Simulation summary

compound; case; theory; remark; result
isolated neutral H–Ti atom pair; lowest-lying state found, measured from the free-atom dissociation limit; scalar-relativistic PBE0; not checked against measurements; "interaction energy ΔE_int at 0.05 Å 4496.2 eV; interaction energy ΔE_int at 0.07 Å 2868.6 eV; interaction energy ΔE_int at 0.1 Å 1711.5 eV; interaction energy ΔE_int at 0.125 Å 1213.0 eV; interaction energy ΔE_int at 0.15 Å 906.3 eV; interaction energy ΔE_int at 0.2 Å 560.2 eV"
isolated neutral Sc–Pt atom pair; lowest-lying state found, measured from the free-atom dissociation limit; scalar-relativistic PBE0; "not checked against measurements; lacks spin-orbit coupling, which matters here"; "interaction energy ΔE_int at 1.6 Å 2.763 eV; interaction energy ΔE_int at 1.8 Å -2.549 eV; interaction energy ΔE_int at 2 Å -4.311 eV"